compound	symmetry	method	result
SrCuSe₂	P4/mmm, #123	LDA	electronic DOS in a window of about ±0.2 eV centered on the Fermi energy 0.310 states/eV per atom; mean Fermi velocity ⟨v_F⟩ 7.072 10⁵ m/s
Cu₇Cd	Fm3̄m, #225	M06-SX	computed bandgap 0.00 eV